DFT results

Within r2SCAN, Cu2GeTe3 [Imm2] (remark: without LO-TO splitting) is found to have a highest optical phonon frequency at Γ of 220 1/cm. AgBr3 [R-3m] was studied in GFN1-xTB (tight binding) (remark: without LO-TO splitting), where its highest optical phonon frequency at Γ equals 201 1/cm.